DFT results

At the r2SCAN+rVV10 level, CoPb2I6 (space group C2/m) shows a density of 5.807 g cm⁻³, a mean nearest-neighbor separation of 2.992 Å, a cell length a of 16.20 Å, a b of 4.319 Å, a c lattice constant of 10.41 Å and a lattice parameter β (conventional cell) of 104.2 deg.
According to r2SCAN+D3(BJ), Ge3 S2 Se6 Sn1 (space group Pm) has a density of 5.250 g cm⁻³, a mean nearest-neighbor separation of 2.516 Å, a cell length a of 6.251 Å, a b of 3.611 Å, a c lattice constant of 12.26 Å and a lattice parameter β (conventional cell) of 90.29 deg.
At the DFT (PBEsol) level, ScLi2Sb (space group P4/mmm) shows a density of 3.852 g cm⁻³, a mean nearest-neighbor separation of 2.920 Å, a cell length a of 4.129 Å, a c lattice constant of 4.566 Å and an average nearest-neighbor distance at the 12-coordinate Li site of 3.025 Å.
At the r2SCAN+D3(BJ) level, S2 Se4 Sn1 Ti1 Zr1 (space group Cm) shows a density of 4.933 g cm⁻³, a mean nearest-neighbor separation of 2.548 Å, a cell length a of 13.63 Å, a b of 3.677 Å, a c lattice constant of 8.891 Å and a lattice parameter β (conventional cell) of 105.6 deg.